Within r2SCAN, La on Zr's site next to W on Hf's site in HfZrO4 [Pc] (an ordered alloy, in its lowest form at each charge) (remark: the supercell may bias an open shell's anisotropy; not checked against measurements) is found to have a lowest principal elastic dipole moment at charge 0 (positive sign: defect expands the lattice) of 9.5 eV, an intermediate eigenvalue of the elastic dipole tensor in charge state 0 (positive for lattice expansion) of 11.8 eV and a largest principal value of the elastic dipole tensor in charge state 0 (positive for lattice expansion) of 17.6 eV. Within HSEsol, the Al–Al complex (Al_Si–Al_Si) in quartz (silica) [P3221] (lowest-energy configuration for each charge state) (remark: not checked against measurements) is found to have a lowest principal elastic dipole moment at charge 0 (positive sign: defect expands the lattice) of -7.6 eV, an intermediate eigenvalue of the elastic dipole tensor in charge state 0 (positive for lattice expansion) of 8.8 eV and a largest principal value of the elastic dipole tensor in charge state 0 (positive for lattice expansion) of 12.2 eV. Interstitial Zn in rhombohedral LaAlO3 [R-3c] (in the lowest form on its migration path) was studied in HSE06 (remark: rough, as the host's stress is far from linear; not checked against measurements), where its lowest principal elastic dipole moment at charge +2 and EF = Ev (positive sign: defect expands the lattice) equals 14.1 eV, its elastic dipole tensor, middle principal component, q = +2, EF at VBM, positive if the defect expands the lattice equals 17.7 eV and its largest eigenvalue of the defect force-dipole tensor at charge +2, with the Fermi level at the valence band edge (positive when the defect expands the lattice) equals 35.4 eV. Within HSE06, the vacancy–Nb complex (v_O–Nb_Zr) in baddeleyite (zirconia) (lowest-energy configuration for each charge state) (remark: the supercell may bias an open shell's anisotropy; not checked against measurements) is found to have a lowest principal elastic dipole moment at charge -1 and EF = Ev (positive sign: defect expands the lattice) of -3.7 eV, an elastic dipole tensor, middle principal component, q = -1, EF at VBM, positive if the defect expands the lattice of -2.0 eV and a largest eigenvalue of the defect force-dipole tensor at charge -1, with the Fermi level at the valence band edge (positive when the defect expands the lattice) of 2.4 eV. The Zr–Mg complex (Zr_Al–Mg_Al) in corundum (alumina) (lowest-energy configuration for each charge state) was studied in DD-r2SCAN (remark: the supercell may bias an open shell's anisotropy; not checked against measurements), where its lowest principal elastic dipole moment at charge +1 and EF = Ev (positive sign: defect expands the lattice) equals 24.8 eV, its elastic dipole tensor, middle principal component, q = +1, EF at VBM, positive if the defect expands the lattice equals 26.3 eV and its largest eigenvalue of the defect force-dipole tensor at charge +1, with the Fermi level at the valence band edge (positive when the defect expands the lattice) equals 29.5 eV. Pd at the Ga position in ZB gallium arsenide (lowest-energy configuration for each charge state) was studied in HSE06 (remark: the spin is unsure), where its lowest principal elastic dipole moment at charge -1 and EF = Ev (positive sign: defect expands the lattice) equals -3.0 eV, its elastic dipole tensor, middle principal component, q = -1, EF at VBM, positive if the defect expands the lattice equals -2.1 eV and its largest eigenvalue of the defect force-dipole tensor at charge -1, with the Fermi level at the valence band edge (positive when the defect expands the lattice) equals 5.0 eV. The N–Bi complex (N_i–Bi_Si) in silicon-I (lowest-energy configuration for each charge state) was studied in r2SCAN, where its lowest principal elastic dipole moment at charge +2 and EF = Ev (positive sign: defect expands the lattice) equals 2.2 eV, its elastic dipole tensor, middle principal component, q = +2, EF at VBM, positive if the defect expands the lattice equals 15.7 eV and its largest eigenvalue of the defect force-dipole tensor at charge +2, with the Fermi level at the valence band edge (positive when the defect expands the lattice) equals 23.6 eV. The vacancy–Si complex (v_O–Si_Ge) in tetragonal germanium dioxide (lowest-energy configuration for each charge state) was studied in r2SCAN (remark: not checked against measurements), where its lowest principal elastic dipole moment at charge +2 and EF = Ev (positive sign: defect expands the lattice) equals -10.4 eV, its elastic dipole tensor, middle principal component, q = +2, EF at VBM, positive if the defect expands the lattice equals -3.0 eV and its largest eigenvalue of the defect force-dipole tensor at charge +2, with the Fermi level at the valence band edge (positive when the defect expands the lattice) equals 9.4 eV. The Ge–Ca complex (Ge_Ga–Ca_Ga) in wurtzite gallium nitride [P63mc] (lowest-energy configuration for each charge state) was studied in r2SCAN (remark: not checked against measurements), where its lowest principal elastic dipole moment at charge 0 (positive sign: defect expands the lattice) equals 10.4 eV, its intermediate eigenvalue of the elastic dipole tensor in charge state 0 (positive for lattice expansion) equals 12.8 eV and its largest principal value of the elastic dipole tensor in charge state 0 (positive for lattice expansion) equals 13.1 eV. The Ti–S complex (Ti_Hf–S_O) in monoclinic hafnium oxide (lowest-energy configuration for each charge state) was studied in HSE06 (remark: not checked against measurements), where its lowest principal elastic dipole moment at charge 0 (positive sign: defect expands the lattice) equals 5.8 eV, its intermediate eigenvalue of the elastic dipole tensor in charge state 0 (positive for lattice expansion) equals 16.4 eV and its largest principal value of the elastic dipole tensor in charge state 0 (positive for lattice expansion) equals 20.1 eV. Within r2SCAN, S in an interstitial position in bixbyite scandium oxide (lowest-energy structure on the migration pathway) (remark: a rival form or path lies close; not checked against measurements) is found to have a lowest principal elastic dipole moment at charge +2 and EF = Ev (positive sign: defect expands the lattice) of 14.7 eV, an elastic dipole tensor, middle principal component, q = +2, EF at VBM, positive if the defect expands the lattice of 17.3 eV and a largest eigenvalue of the defect force-dipole tensor at charge +2, with the Fermi level at the valence band edge (positive when the defect expands the lattice) of 21.8 eV. The Y–Hf complex (Y_Al–Hf_Al) in w-aluminum nitride (lowest-energy configuration for each charge state) was studied in HSE06 (remark: not checked against measurements), where its lowest principal elastic dipole moment at charge +1 and EF = Ev (positive sign: defect expands the lattice) equals 25.0 eV, its elastic dipole tensor, middle principal component, q = +1, EF at VBM, positive if the defect expands the lattice equals 27.7 eV and its largest eigenvalue of the defect force-dipole tensor at charge +1, with the Fermi level at the valence band edge (positive when the defect expands the lattice) equals 27.9 eV. Within HSE06, the Y–Y complex (Y_La–Y_La) in hexagonal lanthanum oxide [P-3m1] (lowest-energy configuration for each charge state) (remark: not checked against measurements) is found to have a lowest principal elastic dipole moment at charge 0 (positive sign: defect expands the lattice) of -12.5 eV, an intermediate eigenvalue of the elastic dipole tensor in charge state 0 (positive for lattice expansion) of -12.4 eV and a largest principal value of the elastic dipole tensor in charge state 0 (positive for lattice expansion) of -8.6 eV. Within HSEsol, the P–Al complex (P_Si–Al_Si) in zirconium silicate [I41/amd] (lowest-energy configuration for each charge state) (remark: the supercell may bias an open shell's anisotropy; not checked against measurements) is found to have a lowest principal elastic dipole moment at charge +1 and EF = Ev (positive sign: defect expands the lattice) of 1.2 eV, an elastic dipole tensor, middle principal component, q = +1, EF at VBM, positive if the defect expands the lattice of 6.0 eV and a largest eigenvalue of the defect force-dipole tensor at charge +1, with the Fermi level at the valence band edge (positive when the defect expands the lattice) of 8.0 eV. The vacancy–vacancy complex (v_Si–v_C) in 4H-silicon carbide (lowest-energy configuration for each charge state) was studied in DD-r2SCAN (remark: the spin is unsure; not checked against measurements), where its lowest principal elastic dipole moment at charge +1 and EF = Ev (positive sign: defect expands the lattice) equals -2.8 eV, its elastic dipole tensor, middle principal component, q = +1, EF at VBM, positive if the defect expands the lattice equals 0.2 eV and its largest eigenvalue of the defect force-dipole tensor at charge +1, with the Fermi level at the valence band edge (positive when the defect expands the lattice) equals 5.1 eV. Ge on C's site next to Mg on C's site in C [Fd-3m] (in its lowest form at each charge) was studied in r2SCAN, where its lowest principal elastic dipole moment at charge 0 (positive sign: defect expands the lattice) equals 16.3 eV, its intermediate eigenvalue of the elastic dipole tensor in charge state 0 (positive for lattice expansion) equals 66.7 eV and its largest principal value of the elastic dipole tensor in charge state 0 (positive for lattice expansion) equals 66.7 eV.